Ge–Si bond oxidation by peracetic acid in water (Ge(OH)₃–SiH₃ cluster model of SiGe), multistep oxidation in 1 M etchant with 3 extra explicit solvent waters | r2SCAN-D4/SMD//B3LYP-D4 (remark: this method missed its lab check; the change with temperature is unreliable; ωB97M-V's barriers for Ge and SiGe are far above those from measured etch rates) | lg(k/s⁻¹) per bond from Eyring theory at 80 °C and c(etchant) = 1 mol/L: 2.0
the aqueous cleavage of the Ga-Sb bond of GaCl2(H2O)-SbH2 (a cluster model of GaSb) by water, 3 further explicit waters, in pure water, hydrolysis | PBE0-D3(BJ)/SMD//B3LYP-D4 (remark: this method missed its lab check; the change with temperature is unreliable; the metal has fewer neighbors than in many solids, so may react far more easily than its film; the metal may hold too few waters; ωB97M-V's barriers on metals are below measured ones) | log10 of the pseudo-first-order Eyring rate constant per bond in s⁻¹ at 80 °C in pure water: -0.4 | log10 of the pseudo-first-order Eyring rate constant per bond in s⁻¹ at 160 °C in pure water: 0.6
H₃PO₄ pathway for Si–O cleavage of the SiO_xN_y model cluster Si(NHSiH₃)₂(OH)-OSiH₃ in water, with 3 extra explicit water molecules and 1 M etchant, via an associative route | PBE0-D3(BJ)/SMD//B3LYP-D4 (remark: this method missed its lab check; the change with temperature is unreliable) | lg(k/s⁻¹) per bond from Eyring theory at 80 °C and c(etchant) = 1 mol/L: 1.4 | lg(k/s⁻¹) per bond from Eyring theory at 160 °C and c(etchant) = 1 mol/L: 1.2
H₂PO₄⁻-promoted hydrolytic scission of the Si–N bond of the Si3N4 model cluster Si(NHSiH₃)₂(NH₂)-NH₂ in water, with 3 extra explicit water molecules and 1 M etchant, via an associative route | PBE0-D3(BJ)/SMD//B3LYP-D4 (remark: this method missed its lab check; the change with temperature is unreliable; ωB97M-V's Si-N barriers are far below those from measured etch rates) | lg(k/s⁻¹) per bond from Eyring theory at 80 °C and c(etchant) = 1 mol/L: 4.1 | lg(k/s⁻¹) per bond from Eyring theory at 160 °C and c(etchant) = 1 mol/L: 5.5
aqueous cleavage of the B-N bond of B(OH)2-NHB(NH2)2 (a cluster model of boron nitride) by HF with H3O⁺, associative reaction path, 1 M etchant as a preformed complex, 3 added explicit waters | r2SCAN-D4/SMD//B3LYP-D4 (remark: this method missed its lab check; the change with temperature is unreliable) | common logarithm of the transition-state theory (TST) rate per bond per second with 1 molar pre-associated etchant at 80 °C: 7.1
cleavage of the Si–Si bond in the Si cluster model SiH(SiH₃)(OH)-SiH₃ by HF in water, with 3 extra explicit water molecules and 1 M etchant, via an associative route | r2SCAN-D4/SMD//B3LYP-D4 (remark: this method missed its lab check; the change with temperature is unreliable) | lg(k/s⁻¹) per bond from Eyring theory at 80 °C and c(etchant) = 1 mol/L: -1.3
the aqueous cleavage of the Si-H bond of Si(SiH3)(SnH3)(OH)-H (a cluster model of SiGeSn) by water, 3 further explicit waters, in pure water, direct path with no adduct | r2SCAN-D4/SMD//B3LYP-D4 (remark: this method missed its lab check; the change with temperature is unreliable) | log10 of the pseudo-first-order Eyring rate constant per bond in s⁻¹ at 80 °C in pure water: -1.7 | log10 of the pseudo-first-order Eyring rate constant per bond in s⁻¹ at 160 °C in pure water: -0.7
the aqueous cleavage of the In-O bond of In(OH)2(H2O)-OIn(OH)2(H2O) (a cluster model of In2O3) by F⁻, 3 further explicit waters, etchant at 1 mol/L, a path on which the metal first binds the new group | ωB97M-V/C-PCM//B3LYP-D4 (remark: this method missed its lab check; the change with temperature is unreliable; the metal has fewer neighbors than in many solids, so may react far more easily than its film; the metal may hold too few waters; ωB97M-V's barriers on metals are below measured ones; forms with a further bridge, which can be much lower, were left out) | lg(k/s⁻¹) per bond from Eyring theory at 80 °C and c(etchant) = 1 mol/L: 8.8
H₂O₂-mediated Ge–O bond scission in the GeO₂ model cluster Ge(OH)₂F-OGe(OH)₃ in water without cleavage of the etchant's O–O bond, with 3 extra explicit water molecules and 1 M etchant, via an associative route | PBE0-D3(BJ)/SMD//B3LYP-D4 (remark: this method missed its lab check; the change with temperature is unreliable) | lg(k/s⁻¹) per bond from Eyring theory at 80 °C and c(etchant) = 1 mol/L: 5.1
the aqueous cleavage of the Ge-O bond of Ge(OH)3-OSiH3 (a cluster model of SiGe's oxide) by NH2OH (by its O), 3 further explicit waters, etchant at 1 mol/L, associative path | r2SCAN-D4/SMD//B3LYP-D4 (remark: this method missed its lab check; the change with temperature is unreliable) | lg(k/s⁻¹) per bond from Eyring theory at 80 °C and c(etchant) = 1 mol/L: 4.0
aqueous cleavage of the Si-C bond of Si(OH)3-C2H5 (a cluster model of a low-k film, as made or after a plasma) by OH⁻, with 3 extra explicit water molecules and 1 M etchant, via an associative route | r2SCAN-D4/SMD//B3LYP-D4 (remark: this method missed its lab check; the change with temperature is unreliable) | lg(k/s⁻¹) per bond from Eyring theory at 80 °C and c(etchant) = 1 mol/L: -7.5
H₃PO₄ attack on a Sc(OH)₂(H₂O)-NHSc(OH)₂(H₂O) cluster representing ScN with Sc–N bond rupture in aqueous medium, 3 added explicit waters, c(etchant) = 1 mol/L, via initial addition of the new group to the metal | r2SCAN-D4/SMD//B3LYP-D4 (remark: this method missed its lab check; the change with temperature is unreliable; rough, as its top isn't a saddle; the metal has fewer neighbors than in many solids, so may react far more easily than its film; the metal may hold too few waters; ωB97M-V's barriers on metals are below measured ones; forms with a further bridge, which can be much lower, were left out) | lg(k/s⁻¹) per bond from Eyring theory at 80 °C and c(etchant) = 1 mol/L: 5.1 | lg(k/s⁻¹) per bond from Eyring theory at 160 °C and c(etchant) = 1 mol/L: 6.8